crystal  system  functional  remark  result
surface reaction Zn(C$_2$H$_5$)F_ads → Zn(C$_2$H$_5$)_ads + F_ads on single-crystal Mo(110)  -  r2SCAN+rVV10//rev-vdW-DF2  this method puts whole depositions too far uphill  reaction energy (each species adsorbed separately) -0.39 eV
bare Ru(0001)  reaction [C6H13S]* + Ru(tmm)(CO)3 → [C6H13S]Ru(tmm)(CO)2* + CO (Ru(tmm)(CO)3 = tricarbonyl(trimethylenemethane)ruthenium) at a full inhibitor layer of hexanethiol (bound by HexSH → C6H13S* + ½ H2; 5.7 per nm²), 1.57 nm² cell  r2SCAN+rVV10  not checked against measurements; a spectator ligand has slipped on or left its metal  reaction energy (from the separated reactants to the adsorbed products) 0.80 eV; reaction energy (from the separated reactants to the separated products) 2.32 eV
amorphous SiO$_2$ film surface with an areal OH density of 4.1/nm²  reaction MoOF4 → MoOF3* + F* at a full inhibitor layer of (dimethylamino)trimethylsilane (bound by SiMe3(NMe2) + H* → SiC3H9* + C2H7N; 2.8 per nm²), less one molecule per cell,, 1.45 nm² supercell  r2SCAN+rVV10  not checked against measurements; one patch of a glass that a learned potential made; the slab has a lower form  reaction energy (from the separated reactants to the adsorbed products) -0.80 eV
elementary step CH$_2$N* + * → CH$_2$* + N* on θ-CuAl$_2$(001) with Al termination  -  rev-vdW-DF2  not checked against measurements  reaction energy (each species adsorbed separately) -0.92 eV
clean copper (111) surface  reaction RuO4 → RuO3* + O* (dissociative adsorption), 0.88 nm² surface cell  rev-vdW-DF2//r2SCAN+rVV10  not checked against measurements; a structure isn't fully relaxed  reaction energy (from the separated reactants to the product) -1.96 eV
Si(100)-(2×1), with one Cl on each dimer atom  etch step (*Si)SiCl3 + HCl(g) → *SiH + SiCl4(g) (HCl breaking the last Si-Si back bond; once the site has reacted with 2 HCl), 1.18 nm² cell  RPBE//r2SCAN+rVV10  not checked against measurements; includes the strain of a crowded layer; other bonds change too  reaction energy (from the separated reactants to the separated products) -2.84 eV; reaction energy (from the separated reactants to the adsorbed products, before desorption) -2.54 eV; desorption energy of the gaseous product -0.31 eV
splitting of surface-bound Rh(CH$_3$C(O)CHC(CH$_2$)O)(CO)$_2$ into surface-bound Rh(CO)$_2$ and CH$_3$C(O)CHC(CH$_2$)O on rhodium(111)  -  rev-vdW-DF2  this method puts whole depositions too far uphill  reaction energy (each species adsorbed separately) 0.36 eV
dissociation of adsorbed CH$_2$N into adsorbed HCN and H on Ni/Si-terminated NiSi(010) (b < a < c setting)  -  r2SCAN+rVV10//rev-vdW-DF2  not checked against measurements  reaction energy (each species adsorbed separately) -0.03 eV
clean (111) surface of platinum  reaction Hf(NMe2)4 → Hf(NMe2)3* + NMe2* (Hf(NMe2)4 = tetrakis(dimethylamido)hafnium) at a full inhibitor layer of butanethiol (bound by BuSH → C4H9S* + ½ H2; 5.4 per nm²), less one molecule per cell,, 1.67 nm² supercell  optB88-vdW//r2SCAN+rVV10  not checked against measurements; a surface atom is drawn up, over an unknown barrier; the inhibitors move aside, over an unknown barrier  reaction energy (from the separated reactants to the adsorbed products) 1.20 eV
reaction TaCp(CO)4* → Ta(CO)4* + (Cp)* on Al-terminated Al3Ta(110)  -  r2SCAN+rVV10//rev-vdW-DF2  this method puts whole depositions too far uphill  reaction energy (each species adsorbed separately) -1.06 eV
methyl-terminated OSG (SiCOH) with Me/Si = 1.0 (Si$_{22}$C$_{22}$O$_{33}$H$_{66}$ cell)  reaction Si-CH3 + NH3 → Si-NH2 + CH4 of one molecule with one Si-CH3 bond, mean from a sample of 3 typical bonds  r2SCAN+rVV10  this method missed its lab check on reaction energies; the glass is a bond-switching model  reaction energy (from the free gas and the empty glass, with the by-product removed to the gas, negative if favourable) -0.70 eV
elementary step SiH$_3$N(CH$_3$)$_2$* → N(CH$_3$)$_2$* + SiH$_3$* over the Si termination of hexagonal MoSi$_2$(10$\bar{1}$1)  -  optB88-vdW//rev-vdW-DF2  not checked against measurements  reaction energy (each species adsorbed separately) -0.74 eV
amorphous Si$_2$N$_2$O with surface concentrations [NH$_2$] = 1.7 nm⁻², [OH] = 3.4 nm⁻² and [NH] = 3.4 nm⁻²  etch step (*NH)2(*O)Si(OH) + H2O(g) → (*NH)(*O)Si(OH)2 + *NH2 (H2O breaking the Si-N back bond), 1.18 nm² slab cell, reaction at the Si with starting bonds of 1.62 and 1.66 Å to O and 1.70 and 1.73 Å to N, of which the 1.73 Å one is cleaved  HSE06-D3(BJ)//r2SCAN+rVV10  not checked against measurements; its edge-sharing tetrahedra may be unusually reactive; one patch of a glass that a learned potential made; one site of one small amorphous model; the surface is metastable, as it has a lower form  reaction energy (from the separated reactants to the product) -0.80 eV
loss of one H atom from adsorbed Si$_2$H$_6$ to the Ir(111) surface, leaving SiH$_3$SiH$_2$* and H*, at a fluorine precoverage of 13.6 atoms per nm²  surface cell area 1.03 nm²  optB88-vdW//rev-vdW-DF2  not checked against measurements; an adsorbed state may be short-lived; it may split as it lands  reaction energy (each species adsorbed separately) -0.02 eV
surface step WF$_6$* + H* ⟶ WF$_5$* + HF* on tetragonal WSi$_2$(112) terminated by Si  -  r2SCAN+rVV10//rev-vdW-DF2  this method puts whole depositions too far uphill  reaction energy (each species adsorbed separately) 1.06 eV
reaction NbH(Cp)* → Nb(Cp)* + H* on Si-terminated NbSi2(10-12)  -  RPBE//rev-vdW-DF2  this method puts whole depositions too far uphill  reaction energy (each species adsorbed separately) -0.10 eV
CH$_2$OH* → CH$_2$* + OH* on the Al-terminated γ-TiAl (110) surface  -  r2SCAN+rVV10//rev-vdW-DF2  not checked against measurements; the slab's lower magnetic state isn't used  reaction energy (each species adsorbed separately) -1.96 eV
otherwise clean Ge(001)-2×1 with in-plane strain ε∥ = +1.5%  reaction Cl* + H* → HCl(g) (recombinative desorption) at the two atoms of one dimer (Ge-Cl and Ge-H), 2.64 nm² surface cell  rev-vdW-DF2//r2SCAN+rVV10  not checked against measurements  reaction energy (to the separated products) 1.60 eV; reaction energy (to the adsorbed products, before desorption) 1.35 eV; desorption energy of the gaseous product 0.25 eV
the reaction Mo(NH3)F2* → Mo(NH3)F* + F* on Mo/N-terminated β-Mo2N(001)  -  rev-vdW-DF2  this method puts whole depositions too far uphill  reaction energy (each species adsorbed separately) 0.62 eV
bare monoclinic WO3(001)  ligand transfer O* + SOCl2 → O-SOCl* + Cl*, which hands Cl to a top W atom (originally bonded to 5 O), 1.08 nm² cell  r2SCAN+rVV10  not checked against measurements; other bonds change too  reaction energy (from the separated reactants to the product) -0.70 eV
amorphous Si3N4 with 4.3 F and 4.3 NH per nm²  etch step (*N)3SiF + COF2(g) → (*N)2SiF2 + *N(COF) (COF2 breaking the Si-N back bond), at the Si that starts bonded to F at 1.58, N at 1.73, N at 1.77 and N at 1.80 Å, whose 1.77 Å bond breaks, 1.16 nm² cell  rev-vdW-DF2//r2SCAN+rVV10  not checked against measurements; its edge-sharing tetrahedra may be unusually reactive; one patch of a glass that a learned potential made; one site of one small amorphous model; the surface is metastable, as it has a lower form  reaction energy (from the separated reactants to the product) -1.13 eV
amorphous SiBCN with 8 at.% H (Si$_{28}$B$_{24}$N$_{54}$C$_8$H$_{10}$ model)  reaction B-C + HF → B-F + H-C of one molecule with one B-C bond, lowest located in a site search for this bond type  PBE0-D3(BJ) on r2SCAN+rVV10 geometries  the same calculation in r2SCAN+rVV10 missed its lab check on reaction energies; the glass is a bond-switching model; this glass's gap and easiest reactions may be those of defects  reaction energy (from the free gas and the empty glass, negative if favourable) -2.26 eV
amorphous Ta$_2$O$_5$ film surface with an areal OH density of 4.7/nm²  reaction O-H* + HfCpCl3 → O-HfCl3* + CpH (HfCpCl3 = trichloro(cyclopentadienyl)hafnium), 1.27 nm² supercell  ωB97M-V//r2SCAN+rVV10  not checked against measurements; one patch of a glass that a learned potential made; other bonds change too; the slab has a lower form  reaction energy (from the separated reactants to the adsorbed products) -1.24 eV; reaction energy (from the separated reactants to the separated products) -0.65 eV; desorption energy of the gaseous product 0.60 eV
reaction O2* → 2 O* on Sc/Si-terminated ScSi(010) (axes c < a < b)  -  optB88-vdW//rev-vdW-DF2  not checked against measurements; the program warned about an electronic state  reaction energy (each species adsorbed separately) -4.10 eV
the reaction Hf(N(CH3)2)* → Hf* + N(CH3)2* on Si-terminated HfSi(210) (axes b < c < a)  -  RPBE//rev-vdW-DF2  this method puts whole depositions too far uphill  reaction energy (each species adsorbed separately) 0.87 eV
the reaction WHOF3* + H* → WOF3* + H2* on W(110)  -  RPBE//rev-vdW-DF2  this method puts whole depositions too far uphill  reaction energy (each species adsorbed separately) 0.00 eV
otherwise hydrogen-terminated Ge(001) 2x1 surface whose outermost substrate layer is Si  reaction Cl* + H* → HCl(g) (recombinative desorption; both atoms leave one Si atom) with both atoms from the first of two neighbouring top atoms that aren't dimerised (SiH-Cl and SiH-H), 2.56 nm² surface cell  HSE06-D3(BJ)//r2SCAN+rVV10 with a ωB97M-V cluster correction  not checked against measurements  reaction energy (to the separated products) 2.56 eV; reaction energy (to the adsorbed products, before desorption) 2.38 eV; desorption energy of the gaseous product 0.18 eV
the reaction ScCp2* + AlH(CH3)2Cl* → Sc(CH3)Cp2* + AlH(CH3)Cl* on Al/Sc-terminated Al3Sc(111)  -  r2SCAN+rVV10//rev-vdW-DF2  this method puts whole depositions too far uphill  reaction energy (each species adsorbed separately) 0.23 eV
elementary step CH$_3$CH$_2$CH* + * → CH$_3$CH$_2$C* + H* on Al$_3$Ti(110) with Al termination  -  r2SCAN+rVV10//rev-vdW-DF2  not checked against measurements  reaction energy (each species adsorbed separately) 0.23 eV
reaction Ta(N(CH3)2)2(NH2)* → Ta(N(CH3)2)2* + NH2* on N-terminated ε-TaN(10-11)  -  optB88-vdW//rev-vdW-DF2  this method puts whole depositions too far uphill  reaction energy (each species adsorbed separately) -0.47 eV
surface reaction Al(N(CH$_3$)$_2$)3(ads) + NiCl$_2$(ads) → Al(N(CH$_3$)$_2$)3Cl(ads) + NiCl(ads) on Al/Ni-terminated NiAl(110)  -  rev-vdW-DF2  this method puts whole depositions too far uphill  reaction energy (each species adsorbed separately) 0.26 eV
a-LaAlO$_3$  reaction La-O + H2O → La-OH + H-O of one molecule with one La-O bond, attack at La 6-fold coordinated by O, leaving O 3-fold coordinated by La at 118° and 127° to the reacting bond, one 2.22 Å bond chosen for low TS and product energies  rev-vdW-DF2 on r2SCAN+rVV10 geometries  the same calculation in r2SCAN+rVV10 missed its lab check on reaction energies; a learned potential made the glass; other bonds change too; the search is unsure in glasses with a metal; the molecule falls apart with no barrier; the attacked bond doesn't fully break  reaction energy (from the free gas and the empty glass, negative if favourable) -1.50 eV